First-principles data

According to rev-vdW-DF2, the band of the Si-O stretch of OH bonded to Si (mixed with the motion of the slab's own bonds; 2 modes per cell) at the reacting site after the step O-H* + Si(nPr)(OMe)3 → O-Si(nPr)(OMe)2* + MeOH on amorphous SiO2 with 4.1 OH per nm² (1.5 nm² cell) (remark: not checked against measurements; one small patch, and a learned potential made the glass; the product may have lower forms; less sure, as it couples to atoms that were held) has a surface-normal component of the infrared intensity per cell of 87 km/mol.
At the r2SCAN+rVV10 level, the band of the Se-H stretch of SeH bonded to Si (one mode per cell) at the reacting site after the step H2Se(g) → SeH* + H* (at the two atoms of one dimer (bare Si and bare Si)) on Si(001)-(2×1) surface terminated with chlorine except at the reaction site (simulation cell of 2.4 nm²) (remark: not checked against measurements; this method's intensities are noisy on Si and Ge, and weak ones by twofold or more; the product may have lower forms) shows a surface-normal component of the infrared intensity per cell of 0.2 km/mol.